compound & symmetry & system & theory & remark & result & experiment \\
\hline
TaWS$_{4}$ & P$\bar{3}$m1, trigonal & neutral vacant sulfur site (site 1 of 4), 36-atom simulation cell & PBE+D3(BJ) & - & DOS within ~0.4 eV of E$_{F}$ 0.285 states/eV per atom & - \\
CSi$_{3}$ & R3m, rhombohedral & indium substituting for silicon (next to 3 C), substitution level 1/21 & revPBE & - & DOS within ~0.4 eV of E$_{F}$ 0.136 states/eV per atom & - \\
GeSb$_{2}$S$_{2}$Te$_{2}$ & R3m, rhombohedral & freestanding sheet, thickness 1 layer & r2SCAN+rVV10 & doubtful & valence band maximum below the vacuum level 5.76 eV & - \\
(11$\bar{2}$0) ordered CdS$_{0.5}$Se$_{0.5}$ surface & R$\bar{3}$m, rhombohedral & thickness t = 7.9 Å & PBE+D4 & doubtful: it includes the strain energy of another functional's geometry & specific surface energy 0.71 J/m² & - \\
Y$_{4}$S$_{3}$O$_{3}$ & Pnc2, orthorhombic & - & DFT-r2SCAN & - & computed energy gap 3.08 eV & - \\
ordered InBr$_{0.5}$I$_{0.5}$ & Amm2, orthorhombic & freestanding sheet, thickness 1 layer & HSE06@PBE & - & computed energy gap 2.52 eV & - \\
(001) rock-salt KF surface & - & thickness t = 21.2 Å & DFT-PBEsol & - & valence band maximum below the vacuum level 6.06 eV & KF (Fm-3m): ionisation energy = 10.44 eV (photoelectric threshold) \\
Sb2Se3 & Pnma & sheet, 4 layers & PBE+D3(BJ) & - & computed min. direct gap 0.861 eV & bulk Sb2Se3 (Pnma): smallest direct gap = 1.22 eV \\
InGaAl2O6 & R3 & - & DFT-PBE & - & length of lattice vector a 5.052 Å; length of lattice vector c 13.73 Å & - \\
Na$_{3}$CaLuSe$_{4}$ & P$\bar{4}$3m, cubic & - & DFT-PBEsol & - & length of lattice vector a 6.434 Å & - \\
(001) rock-salt ScN surface & - & thickness t = 6.8 Å & DFT-PBEsol & - & E$_{vac}$ − E$_{CBM}$ 3.23 eV & - \\
InAl3N4 & Cm & - & DFT-PBEsol & - & V/N 11.6 Å^3/atom & - \\